Within DFT-r2SCAN, a C40 vanadium disilicide(0001) slab (10.6 Å thick film) is found to have a density of states N(E) averaged over approximately E_F ± 0.2 eV of 0.400 states/eV per atom, a spin polarization ratio near the Fermi energy of -7.70 % and a maximum local spin moment of 1.406 μ_B.